With r2SCAN+rVV10, we obtain for the reaction O(g) → O(surface) on initially bare NiAl(110), after adsorbing 13.0 O per nm² (0.92 nm² cell) (remark: this method missed its lab check; a rebuilt layer, which a real surface needn't reach; r2SCAN+rVV10's magnetism here may be an artefact) a mean reaction energy (from zero up to this coverage) of -6.87 eV.
Calculations on an O atom (neighbours Zn at 1.87 Å (which has 4 O), In at 2.05 Å (5 O), In at 2.07 Å (6 O); 2.4 Å from the defect) at interstitial H (charge -1; as H on metal; nearest metals Ga at 1.6 Å, Zn at 2.1 Å, In at 2.7 Å, Zn at 3.2 Å and Ga at 3.3 Å) in In-Ga-Zn oxide (amorphous, 1:3:6 metal atomic ratio) with r2SCAN meta-GGA (remark: not checked against measurements; a learned potential made the glass; usually not the lowest form at this charge; includes a lasting rearrangement of the glass; without the cell's charged background, about 0.2 eV higher per unit of positive charge; with the core hole its sign may differ) yield an initial-state O 1s binding-energy shift (relative to its element's mean in the defect-free film) of -0.70 eV and an initial-state O 1s binding-energy shift (relative to the same atom without the defect) of -0.92 eV.
Calculations on a surface N atom (bonded to H and Si, and to Ga of the adsorbate; accepting an H bond from N, donating an H bond to N; level with the adsorbate-free surface's top heavy atom) beside the adsorbed product of the step N-H* + GaMe3 → N-GaMe2* + CH4 on β-Si3N4(0001) surface with 6.0 NH2 and 6.0 NH groups per nm² (surface coverage 0.67 nm⁻²) with PBEsol ΔSCF on r2SCAN+rVV10 geometries (remark: its lab check passed, but had no case like this; the product may have lower forms) yield a core-level N 1s binding energy (from the vacuum level of the adsorbate-free surface, calibrated to one measured line) of 401.09 eV and a core-level N 1s binding-energy shift (relative to the substrate's own line) of 0.54 eV.
Calculations on HCHO adsorbed on α-quartz SiO2(0001) with 9.7 geminal silanols per nm² (coverage 0.70 per nm², intact) with ωB97M-V//r2SCAN+rVV10 (remark: the same calculation in r2SCAN+rVV10 missed its lab check; at best metastable, as a reacted form is lower in r2SCAN+rVV10) yield an adsorption energy (negative if bound) of -0.37 eV.
With r2SCAN+rVV10, we obtain for (0001)-oriented wurtzite AlN between shorted (111)-oriented tungsten electrodes (8 cation planes thick, bcc W strained to fit the film, abrupt single-domain model, planes counted from the interface that the polarization points away from) (remark: not checked against measurements) an out-of-plane polar cation-anion offset in cation plane 7 of 0.58 Å and an out-of-plane polar cation-anion offset in cation plane 8 of 0.63 Å.
With GGA-PBEsol, we obtain for interstitial Cl in the stack Mo(110)/amorphous SiO2/Mo(110), with 1.8 additional O/nm² (1.9 Å from the terminating plane of the electrode at interface 1, density per area 8.9×10¹³ cm⁻²) (remark: one site in one model) a number of Bader electrons that the electrode gains from the defect of -0.50 and a Bader charge of the Cl atom of -0.55 e.
With RPBE//rev-vdW-DF2, we obtain for the reaction CH3CH2C(O)CHCHCCHCH* → CH3CH2C(O)CCHCCHCH* + H* on Mo(110) (remark: not checked against measurements) a reaction energy (each species adsorbed separately) of -0.52 eV.
Calculations on the gas-phase reaction S(OMe)2 → SH(OMe) + HCHO with CCSD(T)//PBE0-D3(BJ) (remark: not checked against measurements) yield a reaction enthalpy at 298 K of 35.0 kJ/mol.
With RPBE//r2SCAN+rVV10, we obtain for the removal of one surface atom as SO2(g) on monolayer MoS2 with O_S substitutions at a density of 5.7 nm⁻² (1.40 nm² surface cell) (remark: not checked against measurements; an upper bound) a removal energy (at the easiest site found, with any ligands taken from the surface) of 7.07 eV.
Calculations on an O vacancy near the interface of amorphous Al2O3 on amorphous InGaZn4O7 (5.0 Å into the amorphous InGaZn4O7 from interface 1, at a site bonded to 1 Ga + 3 Zn) with TASK (remark: one site in one model; the glass itself may hold the carrier; includes a wider rearrangement of the stack; a lower structure may be missing; the same calculation in HSE06 missed its lab check) yield a transition level above valence band of amorphous InGaZn4O7 (+2/0) of 0.92 eV.
With ωB97M-V//r2SCAN+rVV10, we obtain for chlorine adatom on silicon (111) whose top-layer atoms each carry one fluorine atom (coverage of 0.87 nm⁻²) (remark: not checked against measurements; an idealized termination; a bond of the surface opens) an adsorption energy (negative if bound) of -1.48 eV and an adsorption energy (against half a free Cl2 molecule) of -0.23 eV.
Calculations on a C atom (in C6H18N3Si; bonded to 3 H and N; one of 6 alike) of reacted SiH(NMe2)3 (split into C6H18N3Si (on O) and H (on Ru)) on Ru(0001)-(2×2) with 0.25 ML of O in hcp sites (surface coverage 0.99 nm⁻²) with PBEsol ΔSCF on r2SCAN+rVV10 geometries (remark: not checked against measurements; other products may be lower; the hole is probably overscreened in this small cell) yield a core-level C 1s binding-energy shift (relative to C bonded to 3 H and N in gaseous SiH(NMe2)3, after adding the adsorbate-free surface's work function) of 0.30 eV.